{"compound": "TlFeBr3", "space_group": "Pnma", "system": "(010) surface, 5.7 Å film", "method": "DFT-PBEsol", "average nearest-neighbor distance [Å]": 2.566, "slab thickness d between the centres of the outermost atoms [Å]": 5.655, "shortest interatomic contact [Å]": 2.343}
{"compound": "Ca2HfTaN4", "space_group": "No. 10", "system": "neutral Va_Hf, calculated in a cell of 32 atoms", "method": "DFT (r2SCAN)", "mean outward displacement of first-shell atoms from the defect site [Å]": 0.162, "maximum atomic displacement in the host lattice [Å]": 0.207}